Simulation summary

The (-111) surface of TaNbO5 in P-1 was studied in r²SCAN+rVV10, where its ionization potential (IP) equals 7.71 eV.

Within r²SCAN+rVV10, the (001) surface of Ba₃ScSb₃ in Cmce is found to have an ionization potential (IP) of 3.41 eV.